{"formula": "the gas-phase reaction Ta(NtBu)H3 → Ta(NtBu)H2 + H", "xc": "ωB97M-V//PBE0-D3(BJ)", "remark": "not checked against measurements", "bond dissociation enthalpy at 298 K [kJ/mol]": 336.2, "Gibbs energy of reaction at 298 K and 1 bar [kJ/mol]": 299, "Gibbs energy of reaction at 500 K and 1 bar [kJ/mol]": 272, "Gibbs energy of reaction at 700 K and 1 bar [kJ/mol]": 245}
{"formula": "a-Si3N4 surface bearing 4.3 NH2 groups and 4.3 NH groups per nm²", "case": "Mo(CO)6 adsorbed on a full inhibitor layer of methanesulfonic acid (bound by MeSO3H + NH2* → CH3SO3* + NH3; 3.4 per nm²), less one molecule per cell,, 1.16 nm² cell", "xc": "transition-state theory on r2SCAN+rVV10", "remark": "not checked against measurements; one patch of a glass that a learned potential made; the slab has a lower form; with estimated vibrations", "Arrhenius activation energy of molecular desorption (250 °C) [eV]": 0.58, "log10 of the prefactor of molecular desorption in s⁻¹ (250 °C)": 16.4, "log10 of the rate constant of molecular desorption in s⁻¹ (150 °C)": 9.5, "log10 of the rate constant of molecular desorption in s⁻¹ (250 °C)": 10.8, "log10 of the rate constant of molecular desorption in s⁻¹ (350 °C)": 11.7}
{"formula": "the third transition state in the aqueous cleavage of the B-O bond of BF2-OSi(OH)3 (a cluster model of borosilicate glass) by water", "case": "3 further explicit waters, in pure water, associative path; at this point: B-O breaks", "xc": "B3LYP-D4/C-PCM", "B-O distance (bond to the leaving group) [Å]": 2.191, "magnitude of the imaginary frequency [cm-1]": 93}
{"formula": "Pd/Si-terminated Fe2P-type Pd2Si(0001) with one adsorbed Cl atom per cell", "case": "cut with its top layer 1.75 Å above the next (Pd/Si) layer, termination variant 1, 145 Å² surface cell", "xc": "r2SCAN meta-GGA", "mean Pd-Cl bond length between added atoms and the substrate [Å]": 2.60}
{"formula": "a-InGaZnO (In:Ga:Zn = 10:1:1)", "case": "O atom (bonded to 4 In; 3.27 Å from the defect) at interstitial H (charge -1; as a hydroxyl; nearest metals In at 2.6 Å, In at 2.6 Å, In at 2.6 Å, In at 2.7 Å and In at 3.4 Å)", "xc": "HSE06 on r2SCAN geometries", "remark": "such values missed their lab check; a learned potential made the glass; it may ionize in a larger cell; metals trap two of the electrons, and in HSE06 such forms are almost never as stable as charge +1; the sign means little, as η is near 1", "quadrupole coupling C_Q of ¹⁷O [MHz]": 2.63}
{"formula": "5-layer stack of BN in Ab Bc Ca Ac Cb stacking", "case": "sites lettered from the bottom, anions in capitals", "xc": "HSE06 on r2SCAN+rVV10 geometries", "remark": "not checked against measurements", "mean electrostatic potential at layer 2's atoms minus layer 1's (from the bottom) [mV]": 133.5, "mean electrostatic potential at layer 3's atoms minus layer 2's (from the bottom) [mV]": 117.7, "mean electrostatic potential at layer 4's atoms minus layer 3's (from the bottom) [mV]": 3.1, "mean electrostatic potential at layer 5's atoms minus layer 4's (from the bottom) [mV]": 89.9}
{"formula": "monoclinic zirconium oxide", "case": "pair made of a F substitutional on O and a Cl substitutional on O, in its lowest form at each charge", "xc": "r2SCAN meta-GGA", "remark": "not checked against measurements", "relaxation volume (charge +1, Fermi level at the valence band top) [Å³]": 3.7, "relaxation volume (charge +1, Fermi level at the conduction band bottom) [Å³]": 3.8}
{"formula": "borophosphosilicate glass with three B and two P to 14 Si (modelled as Si28B6P4O75)", "case": "reaction B-O + NH3 → B-NH2 + H-O of one molecule with one B-O bond, at one 1.37 Å bond picked for a low transition state, with the attacked B bonded to 3 O, and the leaving O to 1 B and 1 Si at an angle of 144° to the bond", "xc": "rev-vdW-DF2 on r2SCAN+rVV10 geometries", "remark": "the same calculation in r2SCAN+rVV10 missed its lab check on reaction energies; the glass is a bond-switching model", "reaction energy (from the free gas and the empty glass, negative if favourable) [eV]": 0.24}
{"formula": "dissociative electron ionisation of an isolated AsH2(CF3) molecule into AsH2⁺, neutral CF3 and 2 outgoing electrons", "xc": "CCSD(T)//ωB97X-D3(BJ)", "remark": "not checked against measurements", "thermochemical threshold energy at 0 K [eV]": 12.04}
{"formula": "SiCN model cluster Si(NH2)3-N(CH3)2 at the second transition state of its silicon–nitrogen bond scission by H3PO4 in aqueous medium", "case": "3 further explicit waters, etchant at 1 mol/L, associative path; at this point: Si-N breaks", "xc": "B3LYP-D4/C-PCM", "Si-N distance (bond to the leaving group) [Å]": 2.955, "magnitude of the imaginary frequency [cm-1]": 54}
{"formula": "gaseous MoOCl(OtBu)", "case": "name: (tert-butoxo)chlorooxomolybdenum", "xc": "binary-encounter-Bethe (BEB) theory on Hartree-Fock orbitals with an ωB97M-V threshold", "remark": "not checked against measurements; Hartree-Fock's electronic state may differ from DFT's", "total electron-impact ionization cross section at 70 eV [Å²]": 19.3, "total electron-impact ionization cross section at 100 eV [Å²]": 19.2, "total electron-impact ionization cross section at 200 eV [Å²]": 15.7, "total electron-impact ionization cross section at 500 eV [Å²]": 9.46, "total electron-impact ionization cross section at 1000 eV [Å²]": 5.79}
{"formula": "Si-O bond scission in Si(OSiH3)2(CH3)-OSiH3 (low-k SiCOH cluster model) by aqueous F⁻ in the presence of NH4⁺", "case": "3 further explicit waters, etchant at 1 mol/L, its parts already together, associative path", "xc": "ωB97M-V/C-PCM//B3LYP-D4", "remark": "this method missed its lab check", "Gibbs energy barrier at 25 °C (largest rise from the reactants or any minimum reached first) [kJ/mol]": 81.8, "log10 of the Eyring rate per bond in s⁻¹ (25 °C, 1 mol/L of preassociated etchant)": -1.5}
{"formula": "gas-phase reaction MoCl5 + Si(NH2)3 → MoCl4 + SiCl(NH2)3", "case": "second reactant: a molecular model of a K centre, which is a threefold Si with an unpaired electron; surface modeled: silicon nitride", "xc": "ωB97X-D3(BJ)", "Hirshfeld charge on the Mo in the first product [e]": 0.61, "Si-Cl distance (new bond in the second product) [Å]": 2.07, "Si-Cl Mayer bond order (new bond in the second product)": 1.10, "Hirshfeld charge on the Si in the second product [e]": 0.44}
{"formula": "gaseous InH(NH2)2", "case": "name: diamidohydridoindium", "xc": "binary-encounter-Bethe (BEB) theory on Hartree-Fock orbitals with an ωB97M-V threshold", "remark": "not checked against measurements", "total electron-impact ionization cross section at 10 eV [Å²]": 0.146, "total electron-impact ionization cross section at 12 eV [Å²]": 0.613, "total electron-impact ionization cross section at 15 eV [Å²]": 1.74, "total electron-impact ionization cross section at 20 eV [Å²]": 3.71, "total electron-impact ionization cross section at 30 eV [Å²]": 6.43, "total electron-impact ionization cross section at 50 eV [Å²]": 8.99}
{"formula": "(311) twin boundary in rutile TiO2", "xc": "r2SCAN meta-GGA", "remark": "not checked against measurements", "work of cleaving the perfect crystal on the boundary's planes [J/m²]": 2.23}
{"formula": "bare W(110)", "case": "reaction HfCl4 → HfCl3* + Cl* at a full inhibitor layer of diethyl sulfide (bound by Et2S → C2H5S* + C2H5*; 2.7 per nm²), less one molecule per cell,, 1.48 nm² cell", "xc": "r2SCAN+rVV10", "Bader charge of the reacting Hf atom at the transition state [e]": 1.94, "Bader charge of the reacting Cl atom at the transition state [e]": -0.64}
{"formula": "zinc-blende GaP", "sg": "F-43m", "case": "Ti on Ga's site, charge +1", "xc": "r2SCAN meta-GGA", "on-site force constant of Ti (in any direction) [eV/Å²]": 13.7}
{"formula": "O in hcp Ru at the symmetric tilt grain boundary with boundary plane (20-21) and rotation axis [1-210]", "case": "one solute atom per 0.72 nm²", "xc": "r2SCAN meta-GGA", "remark": "not checked against measurements; the host has moments that may be an artifact", "free-surface segregation energy from an interstitial site in bulk Ru (negative if bound) (solute at its most stable site on either fracture surface) [eV]": -4.17}
{"formula": "otherwise H-covered Si(001)-2×1", "case": "reaction Al(CH3)3(g) → Al(CH3)2* + CH3* (dissociative adsorption) at the two atoms of one dimer (bare Si and bare Si), 2.36 nm² cell", "xc": "r2SCAN+rVV10", "remark": "not checked against measurements", "adsorption energy before reaction (negative if bound) [eV]": -0.87, "reaction energy (from the separated reactants to the product) [eV]": -2.73}
{"formula": "cyclo[CH2CH2CH2CHCHCH]* → chd* + H* on Mo(111)", "case": "chd: 1,3-cyclohexadiene", "xc": "optB88-vdW//rev-vdW-DF2", "remark": "the same calculation in rev-vdW-DF2 missed its lab check", "activation barrier from the adsorbed reactant [eV]": 0.27}
{"formula": "first transition state in the aqueous cleavage of the Si-O bond of Si(OH)3-OPO(OH)2 (a cluster model of phosphosilicate glass) by acid hydrolysis with H3O⁺", "case": "3 further explicit waters, etchant at 1 mol/L, associative path; at this point: Si-O forms", "xc": "ωB97M-V/SMD//B3LYP-D4", "Si-O Wiberg bond order (bond to the leaving group)": 0.60, "intrinsic atomic orbital charge on the central Si [e]": 1.92, "intrinsic atomic orbital charge on the leaving O [e]": -0.97, "Si-O Wiberg bond order (forming bond)": 0.17}
{"formula": "180° domain wall parallel to (10-10) in SiC (wurtzite, P6_3mc)", "case": "the zigzag inversion boundary IDB*, at -2% biaxial strain across the polar axis", "xc": "r2SCAN+rVV10", "remark": "not checked against measurements", "wall energy [mJ/m²]": 528.1, "barrier for the whole wall to move one step [mJ/m²]": 1107.1, "change in polarization across the wall [μC/cm²]": 400.5}
{"formula": "amorphous In-Ga-O with In:Ga = 1:2", "case": "O atom (bonded to 1 In and 3 Ga; 2.34 Å from the defect) at an O vacancy holding one H (charge +1; as H on metal; the missing O was bonded to 1 In and 3 Ga; nearest metals Ga at 2.1 Å, Ga at 2.1 Å, In at 2.2 Å, Ga at 2.4 Å and Ga at 3.2 Å)", "xc": "HSE06 on r2SCAN geometries", "remark": "such values missed their lab check; a learned potential made the glass", "quadrupole coupling C_Q of ¹⁷O [MHz]": 3.11}
{"formula": "a shorted capacitor of polar (Pca21) ZrO2 (001) between NiO2-ended LaNiO3(001) electrodes", "case": "8 cation planes thick, cubic perovskite LaNiO3 strained to fit the film, abrupt single-domain model, polarization counted from cubic fluorite", "xc": "HSE06 band edges on the r2SCAN+rVV10 line-up", "remark": "this method missed its lab check; the electrode is strained by up to 5.7%; an electrode reconstructed; carriers spilled into the film in r2SCAN+rVV10, so barriers and fields reflect a pinned band edge, not the interface", "electron barrier (interface that the polarization points away from) [eV]": 4.85, "electron barrier (interface that the polarization points toward) [eV]": 4.45, "hole barrier (interface that the polarization points away from) [eV]": 0.71, "hole barrier (interface that the polarization points toward) [eV]": 1.10}
{"formula": "(111) surface of iridium with 25% of its fcc hollows occupied by oxygen in a 2×2 superstructure", "case": "Cl atom (in Cl5W; bonded to W, and to Ir of the surface; one of 2 alike) of reacted WCl6 (split into Cl5W (on Ir and O) and Cl (on Ir)), coverage 0.98 per nm²", "xc": "r2SCAN on r2SCAN+rVV10 geometries", "remark": "other products may be lower", "Bader charge of Cl (ground state) [e]": -0.45, "Bader charge of Cl (with the core hole, counting its charge) [e]": 0.02, "adsorbate's gain of Bader electrons with the core hole (which overstates the charge transfer)": 0.71, "range of the initial-state Cl 2p3/2 shifts over the like atoms (highest less lowest) [eV]": 0.08}
{"formula": "Au", "sg": "Fm-3m", "case": "jump of one solute W atom into a neighboring Au vacancy, 2.92 Å jump with fractional vector 0, 0.5, 0.5", "xc": "PBEsol + a wind-force scattering model", "remark": "the same calculation in r2SCAN missed its lab check; the functionals differ widely; not relaxed in its magnetic state; may depend on the cell's size", "electron-wind coefficient K, the wind's effective charge times the resistivity (negative if pushed along the electron flow) (current along the jump) [μΩ cm]": -734}
{"formula": "alpha-Al2O3", "sg": "R-3c", "case": "B on Al's site", "xc": "r2SCAN meta-GGA", "unpaired electrons (charge +1)": 1, "unpaired electrons (charge 0)": 0.0, "unpaired electrons (charge -1)": 1, "unpaired electrons (charge -2)": 0.0, "local moment on the B atom (charge -1, in its PAW sphere) [μB]": 0.39}
{"formula": "Al at the Ir/β-Si3N4 coincidence phase boundary, (111) plane of Ir against (0001) plane of β-Si3N4", "case": "one solute atom per 1.60 nm², matched at 25:3 surface cells, rotated by 30°, Si3N4 strained by 3.2% and 3.2%", "xc": "RPBE", "remark": "not checked against measurements; an idealized interface, with no sites tried inside the Si3N4", "segregation energy from a substitutional site in bulk Ir (negative if bound) (most stable site) [eV]": -0.65}
{"formula": "interstitial H near the interface of Al2O3 on As-terminated In0.5Ga0.5As(001)", "case": "1.3 Å into the In0.5Ga0.5As from interface 2, the lower As-terminated (001) face of In0.5Ga0.5As against Al2O3, bonded to 1 As at charge +1, bonded to 1 As at charge -1, Fermi level at the VBM of In0.5Ga0.5As, against H2 molecules", "xc": "r2SCAN meta-GGA", "remark": "one site in one model; not checked against measurements", "formation energy (charge +1) [eV]": -0.46}
{"formula": "HfCpNCl2 adsorbed on Hf/N-terminated HfN(100)", "xc": "rev-vdW-DF2", "remark": "this method missed its lab check; the program warned about an electronic state", "formation energy (against Hf(s), CH4(g), HCl(g), NH3(g) and H2(g)) [eV]": -1.21}
{"formula": "Cl in place of one Ti atom in the top plane of the Si/Ti-terminated C54-TiSi2(131) surface", "case": "axes a < b < c, Cl relaxes off the site", "xc": "rev-vdW-DF2", "remark": "this method missed its lab check on pure metals; metastable, as the impurity lies lower away from the site", "substitution energy (Cl taken from gaseous HCl minus ½ H2, Ti returned to solid Ti) [eV]": 0.42}
{"formula": "bixbyite In2O3", "sg": "Ia-3", "case": "interstitial O next to interstitial O, charge +1, spin 1/2, about C1 symmetry, nucleus: In with 6 O at 2.13 to 2.24 Å, 4.89 Å from the atom with the most spin", "xc": "PBEsol on HSE06 geometries", "remark": "the isotropic part lacks core polarization", "isotropic ¹¹⁵In hyperfine coupling a [MHz]": -4.96, "axial ¹¹⁵In hyperfine coupling b (A∥ = a + 2b) [MHz]": 0.80}